Calculated properties

formula & symmetry & system & functional & remark & result \\
\hline
RuIrNiCu & Pmm2 & (110) surface, 8.7 Å film & LDA & - & DOS near E_F (about ±0.2 eV) 1.162 states/eV per atom \\
Li2RhGa & F-43m & (110) surface, 6.3 Å film & PBEsol & doubtful & DOS near E_F (about ±0.2 eV) 0.222 states/eV per atom \\
intermetallic TiTaAgAl3 & Amm2 & - & PBE & - & DOS near E_F (about ±0.2 eV) 0.471 states/eV per atom \\
intermetallic Co2GaSn & P4/mmm & (110) face, 6.4 Å thick & PBE & - & DOS near E_F (about ±0.2 eV) 0.897 states/eV per atom; degree of spin polarisation around E_F -11.11 %; maximum local spin moment 0.474 Bohr magnetons \\
W3GeSi5 & Fmm2 & - & PBEsol & doubtful & DOS near E_F (about ±0.2 eV) 0.097 states/eV per atom \\
VSn2S3Se3 & Cm & two-dimensional structure, 2 ML & PBE+D3(BJ) & - & DOS near E_F (about ±0.2 eV) 0.339 states/eV per atom; degree of spin polarisation around E_F 65.00 %; maximum local spin moment 1.079 Bohr magnetons \\
δ′-NbN & P6_3/mmc & (10-10) face, 7.7 Å thick & PBE & - & DOS near E_F (about ±0.2 eV) 0.470 states/eV per atom \\
molybdenum silicide (MoSi2) & - & film, in (001) orientation,, slab thickness of about 8 Å & PBEsol & doubtful & DOS near E_F (about ±0.2 eV) 0.484 states/eV per atom \\
ordered Sn0.6Ge0.4 & P4/mbm & (100) face, 4.0 Å thick & PBEsol & - & DOS near E_F (about ±0.2 eV) 0.448 states/eV per atom \\
intermetallic W5Mo & Cmmm & (010) face, 8.9 Å thick & PBEsol & - & DOS near E_F (about ±0.2 eV) 0.710 states/eV per atom \\
C40 NbSi2 & - & (0001) face, 8.8 Å thick & PBEsol & - & DOS near E_F (about ±0.2 eV) 0.763 states/eV per atom \\
intermetallic MgIn3 & I4/mmm & - & PBE & - & DOS near E_F (about ±0.2 eV) 0.438 states/eV per atom; mean Fermi velocity ⟨v_F⟩ 12.19 10⁵ m/s \\
cobalt silicide (CoSi2) & - & film, in (111) orientation,, around 9 angstroms thick, outermost silicon swapped out for vanadium & PBE & doubtful & DOS near E_F (about ±0.2 eV) 0.484 states/eV per atom \\
LuYPCl & R3m & (11-20) face, 3.9 Å thick & PBEsol & - & DOS near E_F (about ±0.2 eV) 0.678 states/eV per atom \\
HfSTe & P3m1 & - & LDA & - & DOS near E_F (about ±0.2 eV) 0.245 states/eV per atom \\
calcium palladium arsenide (CaPd2As2) & I4/mmm & (100) face, 6.4 Å thick & r2SCAN+rVV10 & doubtful & DOS near E_F (about ±0.2 eV) 0.384 states/eV per atom \\